Calculated properties

Calculations on a Ga atom (with a share of the trapped electrons; neighbours O at 1.81, 1.89 and 1.91 Å; nearest metal In at 2.48 Å; 2.23 Å from the defect) at an O vacancy holding one H (charge -1; as H on metal; the missing O was bonded to 1 In and 2 Ga; nearest metals In at 1.8 Å, Ga at 2.0 Å, Ga at 2.2 Å, Ga at 3.3 Å and Ga at 3.5 Å) in amorphous In-Ga oxide (In:Ga = 1:5) with HSE06 on r²SCAN geometries (remark: such values missed their lab check; a learned potential made the glass; metals trap two of the electrons, and in HSE06 such forms are almost never as stable as charge +1) yield a NQCC C_Q for Ga-71 of -25.0 MHz and an electric field gradient asymmetry parameter of 0.19.